Compound & Space group & Case & Theory & Remark & Result \\
\hline
γ-Nb$_4$N$_3$ & No. 139 & Nb-site Ca ($\mathrm{Ca_{Nb}}$) (5-fold site), 1 in 20 & r2SCAN & - & lattice parameter a 4.418 Å; c 8.631 Å; mean distance between the dopant and its 5 nearest neighbours 2.291 Å; per-atom volume change ΔV/V$_0$ 1.198 % \\
BeAg2I4 & I-42m & (101) surface, 11.2 Å film & LDA & - & ionization energy 6.18 eV \\
MgSn$_2$O$_5$ & No. 36 & neutral vacant O site ($\mathrm{Va_{O}}$) (site 3 of 5), 32-atom cell & PBEsol & - & calculated largest gap near E$_F$ 1.152 eV; calculated HOMO-LUMO energy gap ΔE$_{HL}$ 1.152 eV \\
MnFe$_5$ & No. 1 & - & PBEsol+DMFT & - & largest long-lived d-shell local moment in the paramagnetic state 0.362 μ_B; largest instantaneous d-shell magnetic moment 2.067 μ_B; ratio of the quasiparticle effective mass to the band mass 1.512 \\
In$_6$AlP$_5$Sb$_2$ & No. 160 & - & PBEsol & - & calculated HOMO-LUMO energy gap ΔE$_{HL}$ 0.000 eV \\
ScHfMn$_4$ & No. 216 & Mn-site Fe ($\mathrm{Fe_{Mn}}$), 1 in 16 & r2SCAN & doubtful & near-Fermi-level density of states (DOS, window half-width ≈ 0.4 eV) 0.806 states/eV per atom; degree of spin polarisation around E$_F$ -0.78 %; cell spin magnetic moment 4.881 μ_B; maximum local spin moment 2.285 μ_B \\
LiIn$_2$BiS$_2$ & No. 119 & - & optB88-vdW & - & near-Fermi-level density of states (DOS, window half-width ≈ 0.4 eV) 0.151 states/eV per atom \\
Y$_4$ScSe$_4$ & No. 87 & (110) surface, 12.3 Å film & HSE06 & - & calculated E$_g$ 0.00 eV \\
YPdGe$_2$ & No. 11 & Y-site Zr ($\mathrm{Zr_{Y}}$), 1 in 8 & r2SCAN & - & substitutional energy 1.29 eV \\
NiAgIn$_4$ & No. 123 & neutral vacant Ni site ($\mathrm{Va_{Ni}}$), 24-atom cell, from the pure elements & r2SCAN & - & E$_f$ 0.75 eV \\
YRh2Zn3 & P6/mmm & Al substituting for Zn, 1 in 18 & r2SCAN & - & lattice parameter a 5.263 Å; c 4.133 Å; mean distance between the dopant and its 8 nearest neighbours 2.586 Å; per-atom volume change ΔV/V$_0$ 0.194 % \\
YAu & - & thin (100)-oriented layer, about 11 Å thick, with Pd for the outermost Au & PBEsol & - & work function φ 3.49 eV \\
Sn$_4$GeSi$_7$ & No. 8 & neutral vacant Si site ($\mathrm{Va_{Si}}$) (site 2 of 7), 36-atom cell, from the pure elements & r2SCAN & doubtful: a label or description may not fit the structure that was computed & E$_f$ 1.31 eV \\
In$_3$AlP$_3$Sb & No. 6 & Sb-site As ($\mathrm{As_{Sb}}$), 1 in 4 & LDA & doubtful: it includes the strain energy of another functional's geometry & substitutional energy -0.67 eV \\
Mo$_2$Ru$_3$Ni & No. 187 & (11-20) surface, 6.8 Å film & LDA & doubtful & work function φ 4.12 eV \\
Zr$_5$MoRh$_4$ & No. 123 & (110) surface, 9.3 Å film & PET-OMat-S (machine-learned potential) & - & surface energy 1.49 J/m² \\
Ti$_2$Mo$_3$ & No. 166 & Mo-site vanadium (8-fold site), 1 in 21 & r2SCAN+rVV10 & - & near-Fermi-level density of states (DOS, window half-width ≈ 0.4 eV) 0.951 states/eV per atom; degree of spin polarisation around E$_F$ -1.96 %; maximum local spin moment 1.619 μ_B \\
Zr2GaSb3 & P-4m2 & neutral Zr-on-Sb antisite (9-fold site), 24-atom cell, from the pure elements & HSE06 & doubtful: it includes the strain energy of another functional's geometry & E$_f$ 2.64 eV \\
NbCr$_6$Sn$_3$Ge$_3$ & No. 156 & - & PBEsol & - & formation enthalpy 0.06 eV/atom \\
MnFeAl$_2$ & No. 225 & - & PBEsol & - & lowest zone-centre optic mode frequency (negative when imaginary) 212.4 cm⁻¹ \\
Zr3Hf3GeSi2 & P-62m & - & HSE06 & doubtful: it includes the strain energy of another functional's geometry & formation enthalpy -0.79 eV/atom \\
Nb$_2$PtAl$_3$ & No. 194 & - & PET-MAD-S 1.6 (machine-learned potential) & - & volume per atom 15.5 Å³/atom \\
Zr$_3$S$_2$Se$_4$ & - & neutral vacant Se site ($\mathrm{Va_{Se}}$) (site 2 of 2) in a sheet, 27-atom cell, from the pure elements & HSE06 & doubtful: it includes the strain energy of another functional's geometry & E$_f$ 3.20 eV \\
LaPd$_7$ & No. 225 & neutral La interstitial ($\mathrm{La_{i}}$), 32-atom cell & BEEF-vdW & - & near-Fermi-level density of states (DOS, window half-width ≈ 0.4 eV) 0.629 states/eV per atom \\